DFT results

compound; symmetry; theory; shear modulus [GPa]; Young's modulus [GPa]
MgHf3Zn2Al18; Pmm2; r2SCAN; 61; 151
tetragonal As5Sn4Sr; No. 87; r2SCAN; 24; 63
rhombohedral GeO3Sn; No. 148; r2SCAN; 27; 65
monoclinic F8MnNi; No. 12; r²SCAN+rVV10; 21; 53